First-principles data

single Mo adatom on the Cu_0.75Ir_0.25 top layer of Cu(100)
functional: transition-state theory on RPBE with r²SCAN+rVV10's prefactor
remark: not checked against measurements; the adatom is metastable, as it's lower once it enters or rearranges the surface; functionals disagree on its spin; the added element's arrangement is assumed
single-path hopping rate in the most favourable direction at 25 °C: 0.00051 s⁻¹
single-path hopping rate in the most favourable direction at 100 °C: 0.99 s⁻¹
single-path hopping rate in the most favourable direction at 250 °C: 5500 s⁻¹
single-path hopping rate in the most favourable direction at 400 °C: 660000 s⁻¹

single Ir adatom on 1 ML pseudomorphic Ir/Ru(0001)
functional: transition-state theory on PBEsol with r²SCAN+rVV10's prefactor
remark: not checked against measurements; the added element's arrangement is assumed
single-path hopping rate in the most favourable direction at 25 °C: 850000 s⁻¹
single-path hopping rate in the most favourable direction at 100 °C: 1.7e+07 s⁻¹
single-path hopping rate in the most favourable direction at 250 °C: 5e+08 s⁻¹
single-path hopping rate in the most favourable direction at 400 °C: 3.3e+09 s⁻¹

single F atom adsorbed on Mo(110)
functional: transition-state theory on r²SCAN+rVV10
remark: this method missed its lab check on barriers; only a scale, as the barrier is under 3 kT
single-path hopping rate in the most favourable direction at 25 °C: 3.6e+11 s⁻¹
single-path hopping rate in the most favourable direction at 100 °C: 5.9e+11 s⁻¹
single-path hopping rate in the most favourable direction at 250 °C: 1e+12 s⁻¹
single-path hopping rate in the most favourable direction at 400 °C: 1.4e+12 s⁻¹